Computed values

cadmium beryllium sulfide CdBeS$_{2}$ [Pna2$_{1}$] by r²SCAN → largest coupling of a longitudinal thickness vibration 0.5 %, largest longitudinal piezoelectric strain coefficient 2.9 pC/N, largest longitudinal piezoelectric stress coefficient 0.25 C/m², largest transverse coefficient e31,f of a clamped film 0.30 C/m², largest longitudinal piezoelectric voltage coefficient 35.5 mV m/N, largest harvesting figure e31,f²/ε 1.1 GPa